DFT results

Calculations on a neutral Sn vacancy (site 1 of 4) in Sn4SiGe3 (Pm) (32-atom cell, from the pure elements) with LDA (remark: doubtful: it includes the strain energy of another functional's geometry) yield a formation energy E_f of 2.72 eV.
Calculations on cubic Mg₂Ge(111) surface (thickness t = 7.3 Å) with PET-OMAD-S (machine-learned potential) yield a surface formation energy of 0.64 J m-2.
With PBE, we obtain for rock salt NaCl(110) surface (thickness t = 8.0 Å) an EA of 2.06 eV. Measurements on NaCl (rock salt, Fm-3m) find an electron affinity of 0.5 eV (single crystal, from lowering of Na work function at Na colloids in NaCl, photoconductivity versus photoemission threshold).
With PBE, we obtain for ordered Si₀.₅Ge₀.₅(0001) surface (P-6m2, no. 187) (12.9 Å slab, dangling bonds saturated with H) an ionization potential of 4.34 eV.